DFT results

| Compound | Symmetry | Case | Theory | Result | expt. |
|---|---|---|---|---|---|
| Cu₃AuH | Pm3̄m | - | r2SCAN | ρ_calc 11.80 g/cm³; E_compound − E_competing phases 81 meV/atom; DOS at EF 0.23 per eV per atom | - |
| NaBi2 | P6/mmm | - | r2SCAN+rVV10 | ρ_calc 7.98 g/cm³; E_compound − E_competing phases 74 meV/atom; cohesion energy 2.26 eV per atom; DOS at EF 0.44 per eV per atom | - |
| Tl₂TiO₃ | Pnma | - | r2SCAN+rVV10 | ρ_calc 7.50 g/cm³; E_compound − E_competing phases -33 meV/atom; cohesion energy 5.12 eV per atom | - |
| BiCl₃ | R3̄c | - | r2SCAN | ρ_calc 4.39 g/cm³; E_compound − E_competing phases 9 meV/atom | BiCl3 (phase not stated): density = 4.75 g/cm³ (298 K) |
| Ag3Zn4Ga | P-6m2 | - | r2SCAN | ρ_calc 8.70 g/cm³; E_compound − E_competing phases 42 meV/atom; cohesion energy 2.17 eV per atom; DOS at EF 0.22 per eV per atom | - |
| AlTaO4 | Cmmm | - | r2SCAN | ρ_calc 7.29 g/cm³; E_compound − E_competing phases 57 meV/atom; cohesion energy 6.97 eV per atom | AlTaO4 (alumotantite, Pbcn): density = 7.47 g/cm³ |
| Ta₂VO₆ | P4₂/mnm | - | r2SCAN+U+rVV10 | ρ_calc 8.15 g/cm³; E_compound − E_competing phases -59 meV/atom | - |
| half-Heusler LiInGe | - | - | r2SCAN | ρ_calc 5.12 g/cm³; E_compound − E_competing phases -74 meV/atom; cohesion energy 2.95 eV per atom; DOS at EF 0.00 per eV per atom | - |
| PbPt₂O₆ | Pbcn | - | r2SCAN | ρ_calc 10.92 g/cm³; E_compound − E_competing phases 108 meV/atom; cohesion energy 4.15 eV per atom | - |
| GaSiCN | P3m1 | no spin | r2SCAN | ρ_calc 4.75 g/cm³; cohesion energy 5.44 eV per atom | - |
| Cs(OF₂)(PF₆) | P2₁/m | - | r2SCAN+rVV10 | ρ_calc 3.21 g/cm³; E_compound − E_competing phases 37 meV/atom; cohesion energy 3.53 eV per atom | - |
| ScVAl2B8 | P6mm | - | r2SCAN | ρ_calc 3.79 g/cm³; E_compound − E_competing phases 35 meV/atom; cohesion energy 5.88 eV per atom; DOS at EF 0.21 per eV per atom | - |
| Pb₂GeO₆ | P4₂/mnm | - | r2SCAN | ρ_calc 8.71 g/cm³; E_compound − E_competing phases 62 meV/atom; cohesion energy 4.15 eV per atom | - |
| Si₂(CN₂)N₂ | Aea2 | - | r2SCAN+rVV10 | ρ_calc 2.25 g/cm³; E_compound − E_competing phases 101 meV/atom; cohesion energy 6.02 eV per atom | - |
| ScTeI | Pmmn | - | r2SCAN+D4 | ρ_calc 4.84 g/cm³; E_compound − E_competing phases 5 meV/atom | - |
| KInSb₄ | Pnma | - | r2SCAN | ρ_calc 4.94 g/cm³; E_compound − E_competing phases -19 meV/atom; cohesion energy 2.55 eV per atom | - |